Computed values

NaLiCuF6 (P-31m) by PBEsol+DMFT => largest persistent d-electron local moment in the paramagnet 0.900 μ_B, max. instantaneous d moment 0.949 μ_B, effective mass enhancement 1.000